DFT results

formula & system & functional & remark & result \\
\hline
reaction MoO2(acac)2* + O* → MoO2(CH3C(O)CC(CH3)O)(acac)* + OH* on Mo(110) precovered with 4.6 O per nm² & 1.75 nm² cell, acac: acetylacetonate & harmonic transition-state theory on RPBE//rev-vdW-DF2 & may be too fast, as any rise to the separated fragments isn't counted & 200 °C forward rate constant per site at unit coverages, log10(k/s⁻¹) -0.1; 300 °C forward rate constant per site at unit coverages, log10(k/s⁻¹) 2.3; 400 °C forward rate constant per site at unit coverages, log10(k/s⁻¹) 3.9 \\
amorphous indium gallium zinc oxide with an atomic ratio of In:Ga:Zn = 1:3:2 & Ga atom (with a share of the trapped electrons; neighbours O at 1.87, 2.02 and 2.03 Å; nearest metal Zn at 2.43 Å; 2.48 Å from the defect) at interstitial H (charge -1; as a hydroxyl; nearest metals Ga at 2.5 Å, Zn at 2.5 Å, Zn at 2.6 Å, Ga at 2.7 Å and In at 2.9 Å) & LAK on r²SCAN geometries & such values missed their lab check; a learned potential made the glass; metals trap two of the electrons, and in HSE06 such forms are almost never as stable as charge +1; includes a lasting rearrangement of the glass & ⁷¹Ga quadrupolar coupling constant C_Q -43.0 MHz; quadrupolar asymmetry parameter η$_{Q}$ 0.08 \\
gas-phase dissociative electron attachment e⁻ + FeCpMe(CO)2 → FeCp(CO)2 + CH3⁻ & - & ωB97M-V//ωB97X-D3(BJ) & not checked against measurements & thermodynamic threshold energy at 0 K 1.76 eV \\
model 2 of an amorphous SiO$_{2}$ film on amorphous InGaZnO$_{4}$ & Zn atom (bonded to 4 O at 1.93 to 2.15 Å; 3.7 Å from the defect's centre; 1.1 Å into the amorphous InGaZnO4 from the interface) at an O vacancy with added H (charge +3; 2.4 Å into the amorphous InGaZnO4 from the interface) in a stack & r²SCAN ΔSCF on HSE06 geometries & atoms' shifts narrowly missed their lab check; one small model of the interface; includes a wider rearrangement of the stack; an unsure alignment; atoms move off their sites; the passivant doesn't stay bonded at the defect & Zn 2p BE shift (reference: mean peak position inside the amorphous InGaZnO$_{4}$, defect absent) 0.46 eV \\